{"compound": "W at the symmetric tilt GB in hcp Ru with boundary plane (10-12) and tilt axis [1-210]", "system": "1.46 at/nm² of solute", "method": "RPBE", "remark": "the same calculation in r2SCAN missed its lab check", "most negative segregation energy among the sites, from the most stable site in bulk Ru (negative = attractive) [eV]": -0.17}